Calculated properties

We ran PBE on HfTaSi4 [F222] and found that its D(E) averaged from about 0.2 eV below to about 0.2 eV above EF is 0.216 states/eV per atom.
When LiCa2BiTi4O12 [I4/mmm] (at 4 GPa) is calculated with PET-OMat-S+D3(BJ) (machine-learned potential), the volume per atom is 11.3 Å³/atom.